| compound | symmetry | system | functional | result | experiment |
|---|---|---|---|---|---|
| NiNb4P | P4/mcc, No. 124 | - | HISS | DOS near EF (about ±0.4 eV) 0.587 states/eV per atom | - |
| ZnPt2Ca | C2/m, No. 12 | v_Zn^× (site 1 of 2), 36-atom supercell | hybrid DFT (HSE06) | DOS near EF (about ±0.4 eV) 0.308 states/eV per atom | - |
| NiCo | I4_1/amd, No. 141 | - | r2SCAN+rVV10 | DOS near EF (about ±0.4 eV) 0.821 states/eV per atom; spin polarisation in the vicinity of the Fermi level -67.22 %; highest spin moment of any atom 1.963 μB | NiCo (Fm-3m): ordered moment 1.8 μB (for Co, neutron diffraction) |
| Au4Ca3 | R-3, No. 148 | Ga_Au (site 1 of 3), substituted fraction x = 1/16 | DFT-PBEsol | DOS near EF (about ±0.4 eV) 0.450 states/eV per atom | - |
| ScRuAl5 | P4/mmm | Co substituting for Ru, 1 in 4 | DFT-PBEsol | DOS near EF (about ±0.4 eV) 0.363 states/eV per atom | - |
| Pd5CoFe4Ni4 | Pm, No. 6 | - | DFT-PBEsol | DOS near EF (about ±0.4 eV) 1.185 states/eV per atom; spin polarisation in the vicinity of the Fermi level -53.94 %; highest spin moment of any atom 2.804 μB; E_mix (ref. Ni2Fe2Co3 and Ni2Fe2Pd3, both R3m) 19.91 meV per atom | - |
| NbWMo2Si8 | I4/mmm | neutral Mo vacancy, 24-atom cell | MS2 | DOS near EF (about ±0.4 eV) 0.281 states/eV per atom | - |
| Cu2Ag | Fd-3m, No. 227 | - | DFT-PBEsol | DOS near EF (about ±0.4 eV) 0.316 states/eV per atom | - |